We ran r2SCAN+rVV10 on tetragonal BiCaZr in P4/nmm and found that its ε1 at 633 nm is 2.4 and its imaginary part of the relative permittivity at 633 nm is 9.9.
When monoclinic Ga₂Mg₇Pd₂ in C2/m is calculated with r2SCAN, the first-neighbor distance r(Mg–Pd) is 2.68 Å and the first-neighbor distance r(Pd–Ga) is 2.73 Å.
When trigonal BaBiO₆Sb in P3̄1c is calculated with r2SCAN, the electron density-of-states effective mass is 0.55 mₑ, the effective density of states in the conduction band at 300 K is 1e+19 cm⁻³, the CB1–CB2 separation is 0.32 eV, the hole effective mass is 6.1 mₑ, the hole density-of-states effective mass is 13 mₑ and the effective valence band density of states (300 K) is 1.2e+21 cm⁻³.
We ran r2SCAN on Sc2Mg3Ni2 in Cmmm and found that its ε1 at 633 nm is -7.6 and its imaginary part of the relative permittivity at 633 nm is 21.
We ran r2SCAN on Na2Bi5AuO11 in P4/mbm and found that its calculated density is 8.32 g/cm3.
When KAlP2S6 in Fdd2 is calculated with r2SCAN+rVV10, the magnitude of the Al quadrupole coupling constant is 3.51 MHz, the position of the highest-frequency peak in the aluminum NQR spectrum is 1.02 MHz, the P-site Vzz is -0.36 ×10²¹ V/m² and the P quadrupolar asymmetry parameter ηQ is 0.52.
We ran r2SCAN on orthorhombic Au₂Ba₄In in Cmmm and found that its mean Ba Bader volume is 33.3 Å³, its mean Au Bader volume is 43.7 Å³ and its mean In Bader volume is 49.5 Å³.
When Hf4FeCo in I422 is calculated with r2SCAN, the number of 5d electrons per hafnium atom in filled states is 3.1, the occupied Hf 5d band centre relative to EF is -1.86 eV, the number of 3d electrons per iron atom in filled states is 6.9, the occupied Fe 3d band centre relative to EF is -1.74 eV, the number of 3d electrons per cobalt atom in filled states is 7.8 and the occupied Co 3d band centre relative to EF is -2.06 eV.
We ran r2SCAN on EuHg5 in Cmmm and found that its resistivity–mean free path product along the worst axis is 19.5 ×10⁻¹⁶ Ω m².
When tetragonal Pd₅ScZn₂ in I4/mmm is calculated with r2SCAN, the resistivity–mean free path product along the worst axis is 18.6 ×10⁻¹⁶ Ω m².
We ran r2SCAN+U+rVV10 shifted to the HSE06 gap on trigonal Br₉Cs₃Mn₂Pb in P3̄m1 and found that its lowest photon energy with direct absorption coefficient α_dir ≥ 1 μm⁻¹ is 4.02 eV, its calculated absorption edge offset above Eg is 0.44 eV, its lowest photon energy with direct absorption coefficient α_dir ≥ 10 μm⁻¹ is 4.13 eV, its absorption coefficient at 589 nm from direct transitions is 0.00 per μm and its η_max of an ideal 0.5 μm thick solar cell (direct transitions only) is 0.0 %.
We ran r2SCAN on tetragonal Ga₃PdSr₂Zn₄ in P4̄m2 and found that its Sr-site Vzz is -0.96 ×10²¹ V/m², its Sr quadrupolar asymmetry parameter ηQ is 0.62, its magnitude of the Sr quadrupole coupling constant is 7.10 MHz, its position of the highest-frequency peak in the strontium NQR spectrum is 1.15 MHz, its Pd-site Vzz is 7.17 ×10²¹ V/m² and its Pd quadrupolar asymmetry parameter ηQ is 0.00.
When monoclinic HfRb₂Se₆U₂ in C2/m is calculated with r2SCAN+rVV10, the mean Rb Bader volume is 29.2 Å³, the mean U Bader volume is 22.2 Å³, the mean Hf Bader volume is 13.8 Å³ and the mean Se Bader volume is 37.3 Å³.
We ran r2SCAN shifted to the HSE06 gap on monoclinic F₈HgLi₂Pb in C2/m and found that its RI (long-wavelength limit) is 1.59, its optical dielectric constant is 2.52, its n(589 nm) is 1.61, its long-wavelength birefringence is 0.106, its birefringence value (Δn) at λ = 589 nm is 0.116 and its Abbe number Vd is 36.
When orthorhombic Mo₃Ta₄W in Pmmm is calculated with r2SCAN, the N(EF) including spin-orbit coupling is 0.67 per eV per atom.
When Ba2CaPt2 in Immm is calculated with r2SCAN, the plasma energy ħω_p is 3.27 eV, the rms Fermi velocity ⟨v_F²⟩^(1/2) is 5.16 ×10⁵ m/s, the ρλ is 24.7 ×10⁻¹⁶ Ω m², the minimum plasma energy ħω_p is 2.73 eV, the largest principal plasma frequency is 3.69 eV and the product of resistivity and electron mean free path along the most favourable axis is 19.8 ×10⁻¹⁶ Ω m².
We ran r2SCAN+U on trigonal AtFrMnO₆ in P312 and found that its ΔEf is -1.08 eV per atom.
When Cs2CuVS4 in Fddd is calculated with r2SCAN+rVV10 shifted to the HSE06 gap, the RI (long-wavelength limit) is 2.21, the optical dielectric constant is 4.90, the n(589 nm) is 2.42, the long-wavelength birefringence is 0.257, the birefringence value (Δn) at λ = 589 nm is 0.356 and the lowest photon energy with direct absorption coefficient α_dir ≥ 1 μm⁻¹ is 2.67 eV.
When RbBiCuBr6 in P1 is calculated with r2SCAN+rVV10, the electron m* (∥ b) is 8.1 mₑ.
When orthorhombic H₄Na₃Pt in Cmcm is calculated with r2SCAN, the second-order elastic constant C11 is 47.3 GPa, the second-order elastic constant C12 is 16.5 GPa, the second-order elastic constant C13 is 13.9 GPa, the second-order elastic constant C22 is 53.2 GPa, the second-order elastic constant C23 is 6.2 GPa and the second-order elastic constant C33 is 59.5 GPa.
When monoclinic O₆Re₂Sb in C2/c is calculated with r2SCAN, the first-neighbor distance r(Re–O) is 1.91 Å and the first-neighbor distance r(Sb–O) is 2.02 Å.
We ran r2SCAN on cubic Ag₃Ni₄O₁₂Y in Im3̄ and found that its avg. spin mag. moment per Ni (own + induced) is 1 μ_B.
We ran r2SCAN on monoclinic LiNa₂S₄U in P2/m and found that its electron effective mass m* along a direction tilted 2° from the reciprocal axis a* is 12 mₑ, its electron m* (∥ b) is 14 mₑ and its electron effective mass along a direction 2° from [001] is 22 mₑ.
When trigonal As₄Ca₃Mg₂Ni₂ in P3̄m1 is calculated with r2SCAN, the mean Ca Bader volume is 13.9 Å³, the mean Mg Bader volume is 6.3 Å³, the mean Ni Bader volume is 18.1 Å³ and the mean As Bader volume is 34.7 Å³.